amorphous ternary oxide containing indium and gallium in a mole ratio of 1 to 1, O atom (bonded to 3 In at 2.03 to 2.10 Å), pristine, quenched model 7 by HSE06 on r2SCAN geometries (remark: such values missed their lab check; a learned potential made the glass) → quadrupole coupling C_Q of ¹⁷O 5.01 MHz
single H atom on free-standing graphene with a 5-7-7-5 (Stone-Wales) defect, TS geometry for crossing the membrane by r2SCAN+rVV10 (remark: bonds of the sheet break open) → net spin moment 1 μB
monoclinic HfO2(-111) hydroxylated to 2.3 bridged and 2.3 terminal OH groups/nm², Cl atom (in C2H6ClSi; bonded to Si, and to Hf of the surface) of reacted SiMe2Cl2 (split into C2H6ClSi (on Hf and O) and Cl (on Hf)), at a coverage of 0.76/nm² by r2SCAN ΔSCF on r2SCAN+rVV10 geometries (remark: its lab check passed, but had no case like this; other products may be lower) → core-level Cl 2p3/2 binding energy (from the vacuum level of the adsorbate-free surface, calibrated to one measured line) 204.80 eV
In-Ga-Zn oxide (amorphous, 3:1:1 metal atomic ratio), O atom (bonded to 2 In and 2 Zn; to 1 In and 2 Zn without the defect; 2.71 Å from the defect) at an O vacancy holding one H (charge -1; as H on metal; the missing O was bonded to 2 In and 2 Zn; nearest metals Zn at 1.8 Å, Zn at 1.9 Å, In at 2.1 Å, In at 2.6 Å and Zn at 3.7 Å) by r2SCAN (remark: not checked against measurements; a learned potential made the glass; it may ionize in a larger cell; metals trap two of the electrons, and in HSE06 such forms are almost never as stable as charge +1; without the cell's charged background, about 0.2 eV higher per unit of positive charge; with the core hole its sign may differ) → initial-state O 1s binding-energy shift (relative to its element's mean in the defect-free film) -0.69 eV, initial-state O 1s binding-energy shift (relative to the same atom without the defect) -0.03 eV
C_O-H complex near the a-Al2O3/a-InGaZnO4 interface, 3.5 Å deep in a-InGaZnO4, measured from interface 2 by HSE06 (remark: one site in one model; includes a wider rearrangement of the stack; an unsure charge correction; the passivant doesn't stay bonded at the defect; not checked against measurements) → binding energy (positive if bound) relative to interstitial H 4.7 Å into the amorphous InGaZnO4 (Fermi level at the VBM of amorphous InGaZnO4) -0.90 eV, binding energy (positive if bound) relative to interstitial H 4.7 Å into the amorphous InGaZnO4 (Fermi level at mid-gap of amorphous InGaZnO4) -0.90 eV, binding energy (positive if bound) relative to interstitial H 4.7 Å into the amorphous InGaZnO4 (Fermi level at the CBM of amorphous InGaZnO4) -0.42 eV
4H-CSi, pair made of a Be dopant on a Si site and a Ti dopant on a Si site, 4H polytype, charge 0, spin 1, on the hexagonal site of Si and the quasi-cubic site of Si, about Cs symmetry, nucleus: C with 4 Si at 1.89 to 1.90 Å, 3.01 Å from the atom with the most spin, mean of 2 alike by HSE06 → isotropic ¹³C hyperfine coupling a 4.51 MHz, axial ¹³C hyperfine coupling b (A∥ = a + 2b) 3.86 MHz, net spin on the atom (in its Voronoi cell) 0.068 electrons, net s spin on the atom (in its PAW sphere) 0.003 electrons, net p spin on the atom (in its PAW sphere) 0.043 electrons
amorphous ternary oxide containing gallium and zinc in a mole ratio of 5 to 1, Ga atom (bonded to 5 O; 3.52 Å from the defect) at an O vacancy with one H 2.9 Å away (charge -1; as H on metal; the missing O was bonded to 3 Ga; the metals nearest to the vacant site are Ga at 1.6 Å, Ga at 1.6 Å, Ga at 2.1 Å, Ga at 3.4 Å and Ga at 3.4 Å) by r2SCAN (remark: such values missed their lab check; a learned potential made the glass; metals trap two of the electrons) → quadrupole coupling C_Q of ⁷¹Ga -8.4 MHz, field-gradient asymmetry η 0.78
HfO2 on In2O3 (both amorphous), In atom (bonded to 5 O at 2.11 to 2.34 Å; 2.8 Å from the defect's centre; 3.4 Å into the amorphous In2O3 from the interface) at an O vacancy with 2 N in place of 2 O beside it (charge +5; spin moment 1 μB; 0.7 Å into the amorphous In2O3 from the interface) in a stack by HSE06 ΔSCF (remark: atoms' shifts narrowly missed their lab check; one small model of the interface; the mean of any spin-split line; includes a wider rearrangement of the stack; an unsure alignment; atoms move off their sites; the defect has rebonded away from its first site) → core-level In 3d binding-energy shift (relative to the mean line inside the amorphous In2O3 without the defect) 0.83 eV
vitreous Zn2SiO4, reaction Zn-O + H2 → Zn-H + H-O of one molecule with one Zn-O bond, attack at Zn in 5-fold O coordination, breaking a typical 2.07 Å bond to O, which has 1 Si and 3 Zn nearest neighbors and bond angles of 96°, 117° and 121° with that bond by r2SCAN+rVV10 (remark: a learned potential made the glass; reducing the cations instead may be far more favourable; a higher saddle may lie on the way) → zero-point correction to the transition-state energy (relative to the free gas and the empty glass) 0.20 eV
amorphous ternary oxide containing indium and gallium in a mole ratio of 2 to 1, Ga atom (with a share of the trapped electrons; neighbours O at 1.88, 1.92 and 1.96 Å; nearest metal In at 2.77 Å; 1.6 Å from the defect) at an O vacancy (charge 0; the missing O was bonded to 2 In and 1 Ga; nearest metals Ga at 1.6 Å, In at 2.0 Å, In at 2.6 Å, In at 3.1 Å and In at 3.4 Å) by HSE06 on r2SCAN geometries (remark: such values missed their lab check; a learned potential made the glass) → quadrupole coupling C_Q of ⁷¹Ga -16.6 MHz, field-gradient asymmetry η 0.66
F-precovered Ru(0001) (11.8 F per nm²) with adsorbed CH3O, A = 1.02 nm² by r2SCAN+rVV10//rev-vdW-DF2 (remark: the same calculation in rev-vdW-DF2 missed its lab check on clean surfaces) → formation energy (against CH4(g), H2O(g) and H2(g)) 0.56 eV, change in adsorption energy from the clean surface (positive if weaker) 0.24 eV
AlN (space group P6_3mc, no. 186), interstitial Na at the threading mixed (a+c) dislocation, slip vector 1/3⟨11-23⟩, slip plane (1-100), line sense [0001], minimum-energy core found, single defect in a cell 10.0 Å long along the line by HSE06 on r2SCAN geometries (remark: the same calculation in r2SCAN missed its lab check in Si; the core shifts or is rebuilt, so it depends on the defects' spacing; may not be converged with the cell's size) → binding energy to the dislocation (positive if they attract, charge +1) 3.77 eV, binding energy to the dislocation (positive if they attract, charge -1) 8.24 eV